Calculated properties

Os on Hf's site in monoclinic HfO2 [P21/c] (in its lowest form at each charge) was studied in r2SCAN meta-GGA (remark: the supercell may bias an open shell's anisotropy; not checked against measurements), where its ∂E^f/∂ε_biax, (001) plane, tensile ε > 0, q = -1, E_F = VBM equals 10 meV/% and its formation energy change per unit tensile strain under [100] uniaxial stress, q = -1, E_F at the valence band maximum equals -56 meV/%.